Simulation summary

compound; symmetry; method; remark; energy of mixing from Co2Ni3Cu2Al7 and Pt2Ni3Cu2Al7 in the Amm2 structure [meV/atom]
Al7CoCu2Ni3Pt; Amm2, No. 38; LDA; doubtful: it includes the strain energy of another functional's geometry; 5.559